First-principles data

[r2SCAN] Ni7Ge (No. 187): magnetic moment per atom = 0.48 Bohr magnetons per atom
[AM05] Cd2LuPt (No. 63) (remark: doubtful: it includes the strain energy of another functional's geometry): enthalpy of formation = -0.57 eV per atom
[HSE06] FeSbO4 (ferric antimonate) (No. 109), -1.2% equibiaxial strain in (001): cell volume per atom = 10.8 Å³ per atom
[r2SCAN] Ag2ZrSSe2 (No. 36): calculated band-gap energy = 1.11 eV
[optPBE-vdW] SrCoPdO6 (No. 162), uniaxial [0001] strain of +1% (remark: doubtful: a missing or small moment may come from starting with too little spin, or none): density of states N(E) averaged over approximately EF ± 0.4 eV = 0.698 states/eV per atom, spin polarization P close to the Fermi level = -20.59 %
[r2SCAN] Pt4Ni3 (No. 146), ferromagnetic (0001) sheets with alternating magnetization: cell volume per atom = 13.5 Å³ per atom
[PBEsol] RbCdCl2Br (No. 123), uniaxial [001] strain of +1% (remark: doubtful): harmonic average of the effective mass of holes over crystal directions = 0.510 m_0
[RPA@r2SCAN] Ti3S2Te4 (No. 156): enthalpy of formation = -1.01 eV per atom
[optPBE-vdW] CoPt2Pd2 (I4/mmm): density of states N(E) averaged over approximately EF ± 0.2 eV = 1.316 states/eV per atom, spin polarization P close to the Fermi level = -27.85 %, largest local spin magnetic moment μ_spin = 1.998 μ_B
[PBEsol] HfTiRh6 (No. 123), +1.2% equibiaxial strain in (001): cell volume per atom = 14.4 Å³ per atom
[PBEsol] PtGeO (No. 29): harmonic average of the effective mass of holes over crystal directions = 1.119 m_0, Hill-averaged shear modulus GH = 70.48 GPa, E_VRH = 185.9 GPa, polycrystalline Poisson's ratio ν (Hill average) = 0.319, speed of sound (longitudinal, polycrystalline) = 4.809 km s⁻¹
[r2SCAN] Y2Mo2C3 (C2/m): density of states N(E) averaged over approximately EF ± 0.2 eV = 0.276 states/eV per atom